Calculated properties

* amorphous SiO2 with 4.1 OH/nm², band of the O-H stretch of hydrogen-bonded OH bonded to Si (the 3rd highest in wavenumber of 3 such; one mode per cell) at the reacting site before the step O-H* + HfCl4 → O-HfCl3* + HCl, in-plane cell area of 1.5 nm²: r²SCAN+rVV10 (remark: such values missed their lab check in r2SCAN+rVV10; one small patch, and a learned potential made the glass; rough for a hydrogen-bonded group) Morse estimate of the anharmonic vibrational wave number 3276 cm^-1